DFT results

| Compound | Symmetry | System | Functional | Remark | Result |
|---|---|---|---|---|---|
| cubic rocksalt (B1) Ga0.75Sc0.25N with 8.33% lutetium substitution on the cation sublattice | - | fully relaxed Ga32Sc12Lu4N48 supercell, one special quasi-random structure | r²SCAN+rVV10 | - | effective coordination number of nitrogen 5.8; mean bond length at N sites 2.161 angstrom |
| B1-phase GaN with Zn occupying 8.33% and Hf occupying 8.33% of cation sites | - | fully relaxed Ga40Zn4Hf4N48 supercell, one special quasi-random structure | r²SCAN+rVV10 | - | unit-cell volume per cation site 19.30 Å3 |
| gas-phase ligand exchange between Rh(CH2CHCH2)(CO)2 and Si2H6 to form RhH(CO)2 and CH2CHCH2SiH2SiH3 | - | - | transition-state theory with Eckart tunneling on r²SCAN-D4//ωB97X-D3(BJ) | not checked against measurements; a lower saddle may exist | log10(k_∞/cm³ molecule⁻¹ s⁻¹) at 100 °C -25.3; log10(k_∞/cm³ molecule⁻¹ s⁻¹) at 200 °C -21.4; log10(k_∞/cm³ molecule⁻¹ s⁻¹) at 300 °C -19.4; log10(k_∞/cm³ molecule⁻¹ s⁻¹) at 400 °C -18.5 |
| lone chromium atom on a free-standing one-layer 1H-MoS2 membrane with one missing S atom in the top face | - | at the highest point of the minimum-energy path through the sheet | r²SCAN+rVV10 | - | energy required to deform the sheet 4.50 eV |
| monoclinic ZrO2(-111), hydroxylated (4.5 bridging OH per nm²) | - | tetrakis(dimethylamido)hafnium adsorbed on a full inhibitor layer of ethanol (bound by EtOH + OH* → C2H5O* + H2O; 4.5 per nm²), supercell area of 1.33 nm² | transition-state theory on ωB97M-V//r²SCAN+rVV10 | not checked against measurements; with estimated vibrations | log10 k_des (k_des in s⁻¹) for desorption of the intact molecule at 150 °C 11.6 |
| aqueous hydrolysis step [GeCl3(OH)2]⁻ + H2O → [GeCl3(OH)3]²⁻ + H⁺ | - | - | ωB97M-V/C-PCM//B3LYP-D4 with no outer waters and a literature proton hydration energy | the same calculation in ωB97M-V/SMD missed its lab check | acid ionization constant (pK_a) at 25 °C 10.5 |
| aqueous Si-N bond scission in Si(NHSiH3)2F-NHSiH3 (a cluster representing silicon nitride) by HF in the presence of H3O⁺ | - | microsolvated by 3 additional H2O, c(preassociated etchant) = 1 mol/L, associative path | r²SCAN-D4/SMD//B3LYP-D4 | this method missed its lab check | G(reactant complex) − G(separated reactants) at 25 °C 22.1 kJ mol⁻¹; Gibbs free energy of the first transition state (Si-F bond formation) relative to the separated reactants at 25 °C 33.6 kJ mol⁻¹; Gibbs energy change from the separated reactants to the first intermediate (adduct) at 25 °C -11.1 kJ mol⁻¹; ΔG of the second intermediate vs. separated reactants (adduct, 25 °C) -11.5 kJ mol⁻¹; relative free energy of the second transition structure (H transfer) at 25 °C, with the sum of the isolated reactants set to zero -13.4 kJ mol⁻¹; Gibbs free energy change for forming the third intermediate (adduct) from the isolated reactants at 25 °C -18.5 kJ mol⁻¹ |
| single Ag atom adsorbed on clean TiN(100) | - | - | r²SCAN+rVV10 | this method missed its lab check on barriers; the program warned about an electronic state | surface migration energy by the hopping mechanism, easiest direction 0.037 eV |
| clean Si0.75Ge0.25(001)-2×1, strained to the lattice of Si (−1.0%) | - | reaction AsH3(g) → AsH2* + H* (dissociative adsorption; AsH2 goes to the Si atom and H to the Ge atom) at the two atoms of one dimer (bare Si and bare Ge), 2.36 nm² cell | transition-state theory on RPBE//r²SCAN+rVV10 | r2SCAN+rVV10 missed its lab check on barriers; one random arrangement of the alloy | log10 k_ads→TS (k in s⁻¹) at 800 °C 9.7 |
| copper | Fm-3m | interstitial C paired with Ru substituting for Cu, separated by 3.10 Å, 3 host atoms adjacent to both, 6 Cu around C, 108-site supercell | DFT (r2SCAN) | - | relaxation volume change ΔV_rel on pairing -0.5 Å3; largest displacement among the host lattice atoms 0.14 angstrom; partial charge on ruthenium from Bader analysis -0.23 e; nearest Ru–Cu separation 2.53 angstrom; off-centre shift of ruthenium relative to its lattice site 0.04 angstrom; partial charge on carbon from Bader analysis -0.91 e |
| F_O in amorphous In-Ga-Zn-O (In:Ga:Zn = 1:1:2) | - | E_F = E_CBM, chemical potentials from ½F2 and ½O2, O site with bonds of 1.92 Å to Ga, 1.94 and 2.03 Å to Zn and 2.20 Å to In before substitution | DD-PBE0 | a learned potential made the glass; not checked against measurements; one site in one model | energy required to form the defect in charge state +1 -0.18 eV |
| bare Mo(110) vs. AlN(0001) with θ(NH2) = 0.75 and θ(NH3) = 0.25 per top Al atom | - | initial uptake of bis(acetylacetonato)dioxomolybdenum with no inhibitor, precursor supplied at 10 Pa | transition-state theory on r²SCAN+rVV10 (no better than guessing on published processes) | this method missed its lab check on sticking probabilities; first steps on ideal surfaces, not a film's selectivity; the limits are for a further step that takes 1 s or no time; this approach missed its lab check on selectivity; uptake on AlN may be too high; uptake on Mo(110) may be too high | lower limit of the common logarithm of the Mo(110)-to-AlN uptake-rate ratio at 150 °C 11.6; lower limit of the common logarithm of the Mo(110)-to-AlN uptake-rate ratio at 250 °C 10.9; lower limit of the common logarithm of the Mo(110)-to-AlN uptake-rate ratio at 350 °C 10.4; upper limit of log10 of the uptake rate on Mo(110) over that on AlN at 150 °C 14.3; upper limit of log10 of the uptake rate on Mo(110) over that on AlN at 250 °C 15.6; upper limit of log10 of the uptake rate on Mo(110) over that on AlN at 350 °C 14.7 |
| amorphous phase of In-Ga-Zn-O with 2:1:1 cation stoichiometry | - | O atom (bonded to 2 In and 2 Zn; 2.94 Å from the defect) at an O vacancy holding two H (charge +2; as one H on metal and a hydroxyl; the missing O was bonded to 2 In and 2 Zn; nearest metals Zn at 1.9 Å, In at 2.2 Å, In at 2.2 Å, Zn at 2.6 Å and Zn at 3.5 Å) | DFT (r2SCAN) | not checked against measurements; a learned potential made the glass; without the cell's charged background, about 0.2 eV higher per unit of positive charge; with the core hole its sign may differ | ΔE_B(O 1s, initial state) with respect to the pristine-film O average 0.36 eV; O 1s binding energy shift in the initial-state approximation, relative to the same atom without the defect 0.14 eV |
| gas-phase reaction BiH2(NiPr2) → BiH2(NHiPr) + propene | - | - | transition-state theory on ωB97M(2)//PBE0-D3(BJ) | not checked against measurements | log10 of the HPL rate constant k∞ in s⁻¹ at 200 °C -14.5; log10 of the HPL rate constant k∞ in s⁻¹ at 300 °C -9.5; log10 of the HPL rate constant k∞ in s⁻¹ at 400 °C -6.0 |
| amorphous Al2O3 surface with an OH density of 7.2 nm⁻² | - | reaction C5H15N2OSi* + H* → C5H16N2OSi at a full inhibitor layer of tris(dimethylamino)(methyl)silane (bound by SiMe(NMe2)3 + H* → SiC5H15N2* + C2H7N; 1.8 per nm²), supercell area of 1.11 nm² | transition-state theory on optB88-vdW//r²SCAN+rVV10 | r2SCAN+rVV10 missed its lab check on layers' densities and losses; one patch of a glass that a learned potential made; the slab has a lower form | forward activation energy from the Arrhenius equation at 250 °C 0.66 eV; 250 °C rate constant in the forward direction, as log10(k/s⁻¹) 7.7; common logarithm of the rate coefficient for the reverse process (per second) at 250 °C 12.5; Arrhenius activation energy for desorption of the gaseous product at 250 °C 1.31 eV; 250 °C desorption rate constant of the gaseous product, as log10(k/s⁻¹) 6.2 |
| amorphous SiO2 surface with an OH density of 4.1 nm⁻² | - | MoF6 adsorbed on a full inhibitor layer of ethanol (bound by EtOH + OH* → C2H5O* + H2O; 3.4 per nm²), supercell area of 1.45 nm² | transition-state theory on r²SCAN+rVV10 | not checked against measurements; one patch of a glass that a learned potential made; the slab has a lower form; with estimated vibrations | log10 k_des (k_des in s⁻¹) for desorption of the intact molecule at 250 °C 12.6 |
| aqueous reaction Si(OH)3(N(CH3)2) + H3PO4 → CH3(NHCH3) + Si(OH)3(OP(O)(OH)2) | - | non-ionized species at 1 mol·L⁻¹ in pure water, solvent not modeled explicitly | PBE0-D3(BJ)/SMD//B3LYP-D4 | checked against only a few measurements | free energy of reaction ΔG_r (T = 25 °C) -53.9 kJ mol⁻¹ |
| monoclinic hafnium dioxide | P21/c | carbon dopant on an oxygen site (C_O), threefold-coordinated O site, charge state +4, C relaxed off-site into an interstitial–vacancy-like configuration, free-carrier scattering neglected, defect concentration 1×10²⁰ cm⁻³, directionally averaged | HSE06 (partly with r²SCAN force constants) + T-matrix and Boltzmann transport | the same calculation in r2SCAN missed its lab check on dopants that give free carriers; the defect's scattering is probably a little low; the host's anharmonic force constants fit less well than usual | κ_L at 200 K 12.3 W m⁻¹ K⁻¹; κ_L at 400 K 7.19 W m⁻¹ K⁻¹; κ_L at 600 K 5.28 W m⁻¹ K⁻¹ |
| β-silicon nitride | - | pair made of a carbon dopant on a silicon site and a carbon dopant on a silicon site (C_Si–C_Si), charge -1, spin 1/2, about C1 symmetry, nucleus: Si with 4 N at 1.63 to 1.80 Å, 2.98 Å from the atom with the most spin | hybrid DFT (HSE06) | this charge is never the stable one; the isotropic part lacks core polarization | ²⁹Si isotropic hf coupling (A_xx + A_yy + A_zz)/3 -46.3 MHz; b(²⁹Si) (A∥ = a + 2b) -2.67 MHz |
| wurtzite gallium(III) nitride | P63mc | nitrogen-site vacancy (V_N), μ_tot(q = +3) = 0 μB, μ_tot(q = +2) = 1 μB | DFT (r2SCAN) | one charge is never the lowest (negative U); one charge would lose its carrier to a band; such barriers missed their lab check, and real ones can be far lower | electron capture barrier from Marcus theory (initial charge state +3) 0.86 eV; classical barrier to hole trapping by the defect in charge state +2, from configuration-coordinate curves 0.26 eV; activation barrier for capture of a hole at charge +2, Marcus model 0.26 eV |
| Pt monomer on Ir(111) | - | - | r²SCAN+rVV10 | this method missed its lab check on metal adatoms | adatom adsorption energy E_ads (gas-phase atom as zero, negative if bound) -5.170 eV |
| gaseous Ti(SiCl3)Cl3⁺ | - | doublet, rearranged, cation of: trichloro(trichlorosilyl)titanium | ωB97X-D3(BJ) | - | Hirshfeld partial charge on titanium 0.44 e; Hirshfeld spin population ρ_spin(Ti) 0.95 |
| a-InGaZnO4 (cooling rate 270 K/ps) | - | Zn atom (bonded to 4 O; 3.95 Å from the defect) at an O vacancy holding two H (charge 0; as two H on metals; the missing O was bonded to 2 In and 2 Zn; nearest metals Zn at 1.8 Å, Zn at 2.0 Å, In at 2.2 Å, Ga at 3.4 Å and Ga at 3.5 Å) | DFT (r2SCAN) | not checked against measurements; a learned potential made the glass; includes a lasting rearrangement of the glass; with the core hole its sign may differ | ΔE_B(Zn 1s, initial state) with respect to the pristine-film Zn average -0.19 eV; Zn 1s binding energy shift in the initial-state approximation, relative to the same atom without the defect 0.09 eV |
| the reactant complex of the gas-phase oxidative addition Ru(CH2CHCHCH2)(CO)2 + NH3 → RuH(CH2CHCHCH2)(NH2)(CO)2 | - | singlet | r²SCAN-D4//ωB97X-D3(BJ) | not checked against measurements | enthalpy relative to the separated reactants at 298 K -100.7 kJ mol⁻¹ |
| gaseous OsOCl3 | - | name: trichlorooxoosmium | ωB97M-V//ωB97X-D3(BJ) | - | osmium 5d content of the orbital containing the added electron in the relaxed negative ion 67 %; chlorine 3p content of the orbital containing the added electron in the relaxed negative ion 25 %; oxygen 2p content of the orbital containing the added electron in the relaxed negative ion 6 %; RMS radius of the excess-electron orbital in the relaxed anion 1.6 angstrom |
| WF6 adsorbed on hydroxylated rutile SnO2(110), with 4.7 terminal OH and 4.7 bridging OH per nm² | - | molecular adsorbate, areal density 0.78 nm⁻² | r²SCAN+rVV10 | not checked against measurements; depends on the slab's thickness | energy of adsorption, negative when adsorption is favorable -0.64 eV |
| diamond cubic Si | Fd-3m | Zn on Si's site, charge -1, spin 1/2, about Cs symmetry, nucleus: Si with 4 Si at 2.35 to 2.36 Å, 3.8 Å from the atom with the most spin | r²SCAN on HSE06 geometries | the isotropic part lacks core polarization | ²⁹Si isotropic hf coupling (A_xx + A_yy + A_zz)/3 -16.4 MHz; b(²⁹Si) (A∥ = a + 2b) -4.28 MHz |
| N on O's site in amorphous In-Ga oxide (In:Ga = 3:1) | - | at an O site originally bonded to In at 2.13 Å, In at 2.21 Å, In at 2.31 Å, In at 2.64 Å | DD-PBE0 | a learned potential made the glass; not checked against measurements, and a related check on crystals missed; one site in one model | (+1/-1) CTL below the CBM 0.81 eV; (+1/-1) CTL above the VBM 2.22 eV |
| wurtzite GaN with Lu on 25% of the cation sites | - | stress-free, one quasi-random Ga36Lu12N48 cell | hybrid DFT (HSE06) | not checked against measurements | unit-cell edge length a 3.325 angstrom; lattice constant c 5.255 angstrom |
| borophosphosilicate glass with three B and two P to 14 Si (modelled as Si28B6P4O75) | - | reaction P=O + H2O → P(OH)-OH of one molecule with one P=O bond, at one 1.45 Å bond picked as typical, with the attacked P bonded to O at 1.45, O at 1.56, O at 1.57 and O at 1.61 Å, and the double bond's O to 1 P, with the molecule beside it, before it reacts | r²SCAN+rVV10 | the glass is a bond-switching model | distance from the attacked P to the double bond's O 1.45 Å; distance of the molecule's oxygen atom from the attacked phosphorus atom 3.65 angstrom; internuclear distance r from the transferred H to the O of the attacking molecule 0.98 angstrom; distance from the double bond's O to the transferred H 1.76 Å |
| near-interfacial C DB (three back bonds to Si) with added F in model 3 of a stack of SiO2 on {0001}-oriented 4H-SiC | - | interface 2 (SiO2 on the carbon face, (000-1), of 4H-SiC), 0.9 Å into the 4H-SiC | HISS | one site in one model; a metastable level in HSE06; a lower structure may be missing; a nearby site is lower; a lower state of another sort isn't counted; includes a wider rearrangement of the stack; the same calculation in HSE06 missed its lab check | defect level (-1/-2) above E_V of 4H-SiC 2.97 eV |
| cristobalite-like germanium diselenide | I-42d | arsenic dopant on a germanium site (As_Ge) | r²SCAN+rVV10 with HSE06 band edges | a charge may not be stable; this method missed its lab check | (+1/0) CTL above the VBM 1.03 eV; (+1/0) CTL below the CBM 1.34 eV; (0/-1) CTL above the VBM 1.14 eV; (0/-1) CTL below the CBM 1.24 eV |